Calculated properties

La$_2$In$_8$Ga intermetallic in P4/mmm by DFT (r2SCAN) => Fermi-level DOS projected onto La 5d orbitals (per eV per La atom) 0.48, Fermi-level DOS projected onto La 4f orbitals (per eV per La atom) 0.13, Fermi-level DOS projected onto In 5s orbitals (per eV per In atom) 0.082, Fermi-level DOS projected onto In 5p orbitals (per eV per In atom) 0.27, Fermi-level DOS projected onto Ga 4s orbitals (per eV per Ga atom) 0.097, Fermi-level DOS projected onto Ga 4p orbitals (per eV per Ga atom) 0.14